DFT-LDA predicts that SrCa5O6 [C2/m] has a static relative permittivity ε$_{r}$ screening a point charge of 16.5.
r2SCAN+rVV10 gives monoclinic La$_{2}$ICl$_{5}$ [Cm, no. 8] a heat of formation of -2.53 eV per atom.